Simulation summary

| Crystal | Symmetry | System | Theory | Remark | Result | experiment |
|---|---|---|---|---|---|---|
| ZrCoP | Pnma | - | DFT-r2SCAN | - | elongation of the equilibrium shape 1.03; flatness of the equilibrium shape 1.07; share of the equilibrium shape on its main form of face 31 %; mean surface energy of the equilibrium shape 2.074 J/m²; formation energy of a 5 nm particle -0.914 eV per atom; sphericity of the equilibrium shape 0.94 | - |
| ZrNb2C2 | Immm | - | DFT-r2SCAN | - | bulk modulus 204 GPa | - |
| Sr2ReN3 | Cmce | spin polarisation off | DFT-r2SCAN | - | density 6.53 g/cm³; cohesive energy 5.06 eV/atom; states at Fermi level 0.376 per eV per atom | - |
| BaTi4O9 | Pmmn | - | DFT-HSE06 | - | calculated least direct gap 4.74 eV; calculated band gap with spin-orbit coupling 4.49 eV; density 4.53 g/cm³; energy above competing phases 8 meV/atom | band gap = 3.7 eV, density = 4.6 g/cm³ (pycnometric) |
| RuTe8S7O32 | P1 | - | DFT-r2SCAN | - | density 4.13 g/cm³; energy above competing phases 179 meV/atom; cohesive energy 3.84 eV/atom | - |
| CaCrO4 | I41/amd | - | r2SCAN+rVV10 | - | shear modulus 31 GPa; Young's modulus 83 GPa | - |
| CuInAl4S8 | F-43m | - | DFT-r2SCAN | - | shear modulus 44 GPa; Young's modulus 114 GPa | - |
| MgGa5O8 | F-43m | - | DFT-r2SCAN | - | bulk modulus 182 GPa | - |
| MnGeBr4 | C2/m | - | DFT-HSE06 | - | calculated band gap 3.43 eV | - |
| PtAg2 | P-3m1 | - | DFT-r2SCAN | - | shear modulus 49 GPa; Young's modulus 134 GPa | - |
| Al15Sn8WO32 | P1 | - | DFT-r2SCAN | - | density 4.26 g/cm³; cohesive energy 5.75 eV/atom | - |
| CuMg2IrO6 | P1 | (11-1) surface | DFT-r2SCAN | may be polar | surface energy 1.17 J/m² | - |